{"formula": "excess Al atom in non-crystalline Al₂SiO₅", "case": "charge +1, Fermi level at mid-gap, mean over cells' lowest sites", "xc": "r2SCAN+rVV10 on r2SCAN geometries", "remark": "not checked against measurements; a learned potential made the glass", "formation energy in the Al-rich limit (bulk Al reference) [eV]": -0.71}
{"formula": "Ti₂AlC", "sg": "P6₃/mmc, hexagonal", "case": "point defect Crᵢ", "xc": "optB86b-vdW on r2SCAN geometries", "remark": "not checked against measurements", "Cr defect formation energy (reference: elemental bulk Cr) [eV]": 2.23}
{"formula": "HfC", "sg": "Fm3̄m, cubic", "case": "point defect Ir_C", "xc": "RPBE on r2SCAN geometries", "remark": "not checked against measurements", "solution energy of Ir relative to bulk Ir and diamond [eV]": 5.27}
{"formula": "IrSi", "sg": "Pnma, orthorhombic", "case": "point defect Au_Si", "xc": "r²SCAN", "remark": "not checked against measurements", "dissolution energy of Au with elemental bulk Au and Si as reference states [eV]": 3.44}
{"formula": "non-crystalline Y₂Si₂O₇", "case": "one N2 molecule, at one cell's lowest site, centred 2.6 Å from the nearest atom of the undisturbed glass, closest contact N to O 2.52 Å", "xc": "r2SCAN on r2SCAN+rVV10 geometries", "remark": "not checked against measurements; a learned potential made the glass", "solution energy E_sol (gas-phase reference, negative = bound) [eV]": 0.55}
{"formula": "OsAl", "sg": "Pm3̄m, cubic", "case": "point defect Sc_Al, rich limits set by the pure elements or spontaneous vacancies, ignoring other compounds", "xc": "optB86b-vdW on r2SCAN geometries", "remark": "not checked against measurements", "defect formation energy of dissolved Sc, Os-rich chemical potentials, bulk Sc reference [eV]": -0.71, "defect formation energy of dissolved Sc, Al-rich chemical potentials, bulk Sc reference [eV]": 0.03}
{"formula": "W", "sg": "Pm3̄n, cubic", "case": "point defect Pt_W, the lowest of the inequivalent sites", "xc": "PBEsol on r2SCAN geometries", "remark": "not checked against measurements", "Pt defect formation energy (reference: elemental bulk Pt) [eV]": -0.38}
{"formula": "excess Pt atom in non-crystalline Si₂N₂O", "case": "charge +2, Fermi level at mid-gap, mean over cells' lowest sites", "xc": "r²SCAN", "remark": "not checked against measurements; a learned potential made the glass; the guest binds to a flaw of the glass in some cells", "formation energy in the Pt-rich limit (bulk Pt reference) [eV]": 5.13, "formation energy with μ_Pt set to the energy of an isolated Pt atom [eV]": -0.54}
{"formula": "V2AlC", "sg": "P63/mmc", "case": "Cr on V's site", "xc": "PBEsol on r2SCAN geometries", "remark": "not checked against measurements", "dissolution energy of Cr with elemental bulk Cr and V as reference states [eV]": 0.72}
{"formula": "excess Mo atom in non-crystalline SrTiO₃", "case": "charge +3, Fermi level at mid-gap, mean over cells' lowest sites", "xc": "r²SCAN", "remark": "not checked against measurements; a learned potential made the glass", "formation energy in the Mo-rich limit (bulk Mo reference) [eV]": -0.57, "formation energy with μ_Mo set to the energy of an isolated Mo atom [eV]": -6.18}
{"formula": "Ta₅N₆", "sg": "P6₃/mcm, hexagonal", "case": "point defect Nbᵢ", "xc": "optB86b-vdW on r2SCAN geometries", "remark": "not checked against measurements", "Nb defect formation energy (reference: elemental bulk Nb) [eV]": 1.16}
{"formula": "added iridium atom in amorphous SiOₓ at x = 1.75", "case": "charge +3, Fermi level at mid-gap, mean over cells' lowest sites", "xc": "PBEsol on r2SCAN geometries", "remark": "not checked against measurements; the glass is a bond-switching model", "formation energy in the Ir-rich limit (bulk Ir reference) [eV]": 8.24, "formation energy with μ_Ir set to the energy of an isolated Ir atom [eV]": -0.13}
{"formula": "Nb₄N₃", "sg": "I4/mmm, tetragonal", "case": "V_Nb–O complex, the lowest of the inequivalent Nb sites, O next to 5 Nb, host N displaced off the lattice sites, including the vacancy's formation, O taken from O2 gas, removed Nb referred to the pure element", "xc": "PBEsol on rescaled r2SCAN geometries", "remark": "not checked against measurements", "solution energy without ZPE correction [eV]": -2.02, "energy of dissolution (r2SCAN ZPVE included) [eV]": -2.00}
{"formula": "Ti dissolved interstitially in a-SiCN:H with 21% H", "case": "charge +3, Fermi level at mid-gap, mean over cells' lowest sites", "xc": "HSE06 on r2SCAN geometries", "remark": "not checked against measurements; the glass is a bond-switching model; the guest binds to a flaw of the glass in some cells; the glass settled further in some cells", "formation energy with μ_Ti set to the energy of an isolated Ti atom [eV]": -3.04}
{"formula": "NiSi₂", "sg": "Fm3̄m, cubic", "case": "point defect Fe_Si, rich limits set by the pure elements or spontaneous vacancies, ignoring other compounds", "xc": "optB86b-vdW on r2SCAN geometries", "remark": "not checked against measurements", "defect formation energy of dissolved Fe, Ni-rich chemical potentials, bulk Fe reference [eV]": -0.28, "defect formation energy of dissolved Fe, Si-rich chemical potentials, bulk Fe reference [eV]": 0.21}
{"formula": "TiTaN₂", "sg": "I4₁/amd, tetragonal", "case": "point defect Mn_N, an ordered alloy", "xc": "RPBE on r2SCAN geometries", "remark": "not checked against measurements", "solution energy of Mn relative to bulk Mn and N₂ [eV]": 5.40}
{"formula": "NiAl", "sg": "Pm3̄m, cubic", "case": "vanadium-for-Al substitution, rich limits set by the pure elements or spontaneous vacancies, ignoring other compounds", "xc": "PBEsol on r2SCAN geometries", "remark": "not checked against measurements", "defect formation energy of dissolved V, Ni-rich chemical potentials, bulk V reference [eV]": -0.04, "defect formation energy of dissolved V, Al-rich chemical potentials, bulk V reference [eV]": 1.08}
{"formula": "non-crystalline GeSe", "case": "one Ar atom, at one cell's lowest site, centred 2.74 Å from the nearest atom of the undisturbed glass, closest contact Ar to Se 3.34 Å", "xc": "r2SCAN on r2SCAN+rVV10 geometries", "remark": "not checked against measurements; a learned potential made the glass", "solution energy E_sol (gas-phase reference, negative = bound) [eV]": 0.41}
{"formula": "Ta2C", "sg": "P-3m1", "case": "interstitial Fe", "xc": "PBEsol on r2SCAN geometries", "remark": "not checked against measurements", "Fe defect formation energy (reference: elemental bulk Fe) [eV]": 4.03}
{"formula": "non-crystalline Ga₂O₃", "case": "one Kr atom, at one cell's lowest site, centred 1.38 Å from the nearest atom of the undisturbed glass, closest contact Kr to O 2.78 Å", "xc": "PBE0-D3(BJ) on r2SCAN+rVV10 geometries", "remark": "not checked against measurements; a learned potential made the glass; bonds of the glass change", "solution energy E_sol (gas-phase reference, negative = bound) [eV]": 1.36}
{"formula": "Ru₂Al₃", "sg": "I4/mmm, tetragonal", "case": "point defect Ni_Ru, rich limits set by the pure elements or spontaneous vacancies, ignoring other compounds", "xc": "PBEsol on r2SCAN geometries", "remark": "not checked against measurements", "defect formation energy of dissolved Ni, Ru-rich chemical potentials, bulk Ni reference [eV]": 0.24, "defect formation energy of dissolved Ni, Al-rich chemical potentials, bulk Ni reference [eV]": -1.43}
{"formula": "excess Hf atom in non-crystalline Ni₅₅W₄₅", "case": "relaxed from the largest voids, mean over sites", "xc": "PBEsol on r2SCAN geometries", "remark": "not checked against measurements; a learned potential made the glass", "formation energy in the Hf-rich limit (bulk Hf reference) [eV]": -0.39, "insertion energy at the transition state of the easiest hop, with respect to bulk Hf [eV]": 2.45}
{"formula": "IrO₂", "sg": "P4₂/mnm, tetragonal", "case": "point defect Liᵢ", "xc": "PBEsol on r2SCAN geometries", "remark": "not checked against measurements", "Li defect formation energy (reference: elemental bulk Li) [eV]": -1.17}
{"formula": "TiB₂", "sg": "P6/mmm, hexagonal", "case": "point defect Mg_Ti", "xc": "r²SCAN", "remark": "not checked against measurements; may not be converged with the cell's size", "dissolution energy of Mg with elemental bulk Mg and Ti as reference states [eV]": 3.10}